HgPb<sub>2</sub>Sn (No. 8) by PW91 => density of states within about 0.4 eV of the Fermi energy 0.485 states/eV per atom
Bi<sub>2</sub>Sb<sub>2</sub>S<sub>3</sub>Te<sub>3</sub>, lead dopant on an antimony site (6-fold site) in a sheet, substitution level 1/4 by PBE (remark: doubtful) => net spin magnetisation per cell 0.493 μB, largest atomic spin magnetic moment 0.034 μB
YScInN3 (Imm2) by PBE0 => theoretical VBM–CBM gap 3.0 eV
HgMg<sub>3</sub>S<sub>2</sub>Se<sub>2</sub> (11-20) (No. 156), 4.1-Å-thick slab by r²SCAN => mean nearest-neighbour distance 2.497 Å, vertical distance between the film's topmost and bottommost nuclei 2.633 Å, shortest interatomic distance d<sub>min</sub> 2.346 Å
ZrHf<sub>3</sub>O<sub>8</sub> (No. 65) by HSE06@PBE => theoretical lowest direct bandgap 5.651 eV
Al2GaP2As (P3m1), (11-20) surface, 7.8 Å film by PW91 => conduction band minimum below the vacuum level 4.3 eV
Pd by WC => density of states within about 0.2 eV of the Fermi energy 2.114 states/eV per atom, mean magnitude of the group velocity on the Fermi surface 2.976 10⁵ m/s
In<sub>2</sub>AlN<sub>3</sub> (No. 156), carbon dopant on a nitrogen site (site 6 of 6), substitution level 1/18 by r2SCAN+rVV10 (remark: doubtful: it includes the strain energy of another functional's geometry) => ΔE<sub>sub</sub> 3.8 eV